hydroxylated α-cristobalite SiO<sub>2</sub>(101) (single silanols, 4.9 OH/nm²), surface O atom (bonded to Si, and to Fe of the adsorbate; 0.3 Å below the adsorbate-free surface's top heavy atom) beside the adsorbed product of the step O-Fe(C5H5)* + HCOOH → O-Fe(O2CH)* + CpH (earlier: FeCp2 binds at O-H and loses Cp as CpH), at a coverage of 0.61/nm²
functional: r2SCAN on r2SCAN+rVV10 geometries
remark: the product may have lower forms; less sure, as electrons probably drifted into a level that the hole pulls down
Bader charge on O in the core-hole state, including the charge of the hole: -0.84 e

baddeleyite (zirconium oxide), point defect Pt<sub>Zr</sub>, charge -3, spin 1/2, about C1 symmetry, nucleus: O with 1 Pt at 2.03 Å and 3 Zr at 2.07 to 2.23 Å, 2.03 Å from the atom with the most spin
functional: r2SCAN on HSE06 geometries
remark: this charge is never the stable one; in a test radical the isotropic part was over 25% off the all-electron value
¹⁷O isotropic hyperfine coupling constant: -10.0 MHz
anisotropic ¹⁷O hyperfine coupling constant b (A∥ = a + 2b): -2.44 MHz